Calculated properties

HISS run on Y3Fe8Ni in R-3m, neutral V_{Y} center (16-fold site), 36-atom cell (remark: doubtful: the cells may be in different spin or electronic states, so their differences needn't come from the stated change) finished: density of states within about 0.4 eV of the Fermi level = 0.340 states/eV per atom, spin polarisation near the Fermi level = -21.49 %, net spin moment of the cell = 60.6 μB
HSE06 run on Ta2Nb3VC3 in P3m1, Cr_{V} center, 1 in 4 finished: density of states within about 0.4 eV of the Fermi level = 0.264 states/eV per atom
r²SCAN run on ScSnO2 in R-3m, neutral V_{Sn} center, 28-atom cell finished: density of states within about 0.4 eV of the Fermi level = 0.095 states/eV per atom
MS0 run on β-MoB in Cmcm finished: density of states within about 0.4 eV of the Fermi level = 0.404 states/eV per atom
vdW-DF-cx run on Zr3Ti2Pt in Cmmm finished: density of states within about 0.4 eV of the Fermi level = 1.218 states/eV per atom
HSE06 run on Y4GaTeSe2 in P2/m, Al_{Ga} center, 1 in 4 finished: density of states within about 0.4 eV of the Fermi level = 0.318 states/eV per atom
HSE03 run on Nb3B2 in P4/mbm, Fe_{Nb} center (12-fold site), 1 in 18 finished: density of states within about 0.4 eV of the Fermi level = 0.273 states/eV per atom, spin polarisation near the Fermi level = 2.78 %, net spin moment of the cell = 2.804 μB, largest spin moment on one atom = 3.115 μB
vdW-DF3-opt1 run on ScCu5 in F-43m, neutral V_{Sc} center, 48-atom cell finished: density of states within about 0.4 eV of the Fermi level = 0.530 states/eV per atom
r²SCAN run on VZn7 in Fm-3m, neutral Vac_{Zn} center (next to 2 V and 10 Zn), 32-atom cell finished: density of states within about 0.4 eV of the Fermi level = 0.390 states/eV per atom, spin polarisation near the Fermi level = -14.01 %
WC run on TaWSi in Pnma finished: density of states within about 0.4 eV of the Fermi level = 0.598 states/eV per atom
vdW-DF-C09 run on HfZr3Bi4 in Pmmn, neutral Zr_{Hf} center, 32-atom cell finished: density of states within about 0.4 eV of the Fermi level = 0.599 states/eV per atom
HSE06 run on BaCo2N2 in I4/mcm finished: density of states within about 0.4 eV of the Fermi level = 0.164 states/eV per atom
r²SCAN run on NiAs-type ScTe in P63/mmc, Ti substituting for Sc, 1 in 18 finished: density of states within about 0.4 eV of the Fermi level = 0.738 states/eV per atom, spin polarisation near the Fermi level = 1.65 %, net spin moment of the cell = 1.828 μB, largest spin moment on one atom = 1.531 μB
BLYP run on HfTaPd6 in P63/mmc finished: density of states within about 0.4 eV of the Fermi level = 0.355 states/eV per atom
r²SCAN+SOC run on Pd6Ga8Al in R-3, neutral V_{Ga} center (6-fold site), 30-atom cell finished: density of states within about 0.4 eV of the Fermi level = 0.257 states/eV per atom
r²SCAN run on MgMnPt2 in P4/mmm (remark: not the ground state) finished: density of states within about 0.4 eV of the Fermi level = 0.240 states/eV per atom, spin polarisation near the Fermi level = -24.07 %, largest spin moment on one atom = 4.097 μB